Relaxed structures from a DFT study of the aqueous cleavage of the Ta-O bond of TaO(OH)2-OTaO(OH)2 (a cluster model of Ta2O5) by H2O2 (keeping its O-O bond); 3 further explicit waters

They can include metastable forms and fragments. Learned potentials proposed many of the starting structures.

An intermediate (12 H, 12 O and 2 Ta atoms, singlet), relaxed in B3LYP-D4 in a continuum of water:
26
pbc="F F F"
O -1.392 3.505 -0.233
Ta -1.307 1.539 -0.299
O -0.114 1.7 1.344
O -2.027 1.53 -2.117
O -0.689 -0.294 -0.302
Ta 0.731 -1.631 -0.276
O -0.251 -3.066 -1.205
O 2.083 -2.818 0.499
O 1.213 -0.463 1.581
O 1.523 -1.306 -2.055
O 2.06 -0.342 -1.075
O -2.997 1.213 0.57
O -0.645 -2.503 1.353
O 0.646 1.868 -1.433
H 0.231 2.549 1.651
H -1.539 1.763 -2.919
H 0.768 0.457 1.566
H -0.098 -3.206 -2.15
H -0.894 4.1 0.343
H 1.275 1.093 -1.335
H -3.297 0.328 0.831
H 2.493 -2.753 1.372
H -0.582 -3.467 1.466
H 1.14 2.664 -1.181
H -0.485 -2.122 2.233
H 2.156 -0.337 1.771

An intermediate (12 H, 12 O and 2 Ta atoms, singlet), relaxed in B3LYP-D4 in a continuum of water:
26
pbc="F F F"
O -2.22 -0.243 -0.391
Ta -1.464 0.704 1.261
O -2.946 0.495 2.495
O -0.263 -1.397 -1.536
O 0.307 0.909 -0.034
Ta 1.596 -0.23 -1.235
O 1.487 -1.559 0.564
O 3.216 0.271 -0.235
O 2.437 -1.72 -2.144
O 2.096 1.287 -2.378
O 0.854 0.645 -2.852
O -0.846 -1.159 1.661
O -2.162 2.346 0.504
O -0.271 1.535 2.553
H -2.686 2.535 -0.286
H 0.659 1.812 0.033
H 2.209 -1.404 1.195
H -0.229 -2.324 -1.25
H -3.632 1.173 2.588
H -2.682 0.309 -1.04
H -1.363 -1.921 1.357
H 3.764 0.997 -0.566
H -1.108 -0.985 -1.116
H 0.657 1.78 2.433
H 0.621 -1.458 1.075
H 1.97 -2.395 -2.657

An intermediate (12 H, 12 O and 2 Ta atoms, singlet), relaxed in B3LYP-D4 in a continuum of water:
26
pbc="F F F"
O -0.871 -2.759 2.404
Ta -0.82 -1.885 0.67
O 1.203 -1.72 0.784
O -0.738 -3.481 -0.419
O -0.634 -0.488 -0.694
Ta 0.072 1.139 -1.442
O -1.484 1.761 -2.39
O 0.943 0.4 -2.993
O 1.933 0.463 -0.347
O 0.169 3.125 0.902
O -0.454 1.942 0.383
O -0.872 -0.055 2
O 1.132 2.84 -1.503
O -2.771 -1.752 0.554
H 1.675 -2.117 1.53
H 0.106 -3.909 -0.63
H -2.294 2.102 -1.984
H -0.678 0.794 1.497
H -0.786 -2.403 3.3
H 1.759 -0.401 0.163
H -0.294 -0.068 2.779
H 1.87 0.339 -3.265
H 2.092 2.839 -1.634
H -3.254 -1.199 -0.076
H 0.719 3.387 0.117
H 2.279 1.104 0.294

An intermediate (12 H, 12 O and 2 Ta atoms, singlet), relaxed in B3LYP-D4 in a continuum of water:
26
pbc="F F F"
O -0.604 1.664 2.764
Ta -0.706 1.685 0.841
O -0.431 3.606 0.623
O -2.648 1.842 0.755
O -0.656 -0.255 0.607
Ta -0.168 -1.889 -0.296
O -0.647 -0.866 -1.971
O 0.74 -3.208 -1.379
O -1.763 -2.907 0.016
O 2.956 -1.204 0.08
O 1.827 -0.695 -0.655
O 0.943 -2.45 1.276
O -0.942 1.637 -1.413
O 1.284 1.516 0.389
H 0.328 4.092 0.272
H -3.177 1.961 -0.046
H 1.504 -3.235 -1.972
H -2.513 -2.609 0.554
H 2.487 -1.775 0.746
H -0.319 -1.176 -2.827
H -0.615 0.857 3.301
H 0.761 -2.01 2.121
H -0.822 0.69 -1.757
H -0.294 2.185 -1.883
H 1.797 2.285 0.104
H 1.678 0.258 -0.25

The products' complex (12 H, 12 O and 2 Ta atoms, singlet), relaxed in B3LYP-D4 in a continuum of water:
26
pbc="F F F"
O 2.203 -1.439 -3.101
Ta 1.104 -1.941 -1.591
O 2.537 -2.893 -0.708
O 0.244 -3.477 -2.37
O 1.943 -0.264 -0.382
Ta -1.197 1.308 1.443
O -0.518 1.911 3.18
O -3.153 1.432 1.36
O -1.036 -0.466 1.643
O 0.415 1.755 0.283
O -0.826 1.59 -0.532
O 0.003 -2.367 0.293
O -1.415 3.739 1.246
O -0.27 -0.658 -1.823
H 2.955 -2.805 0.16
H -0.556 0.177 -1.357
H -0.256 2.829 3.342
H 1.371 0.518 -0.095
H 1.891 -0.832 -3.789
H -0.694 -3.519 -2.611
H -0.419 -1.612 0.841
H -3.588 2.245 1.062
H 2.556 -0.464 0.342
H -2.018 4.167 1.876
H -1.702 4.042 0.37
H 0.424 -2.977 0.918
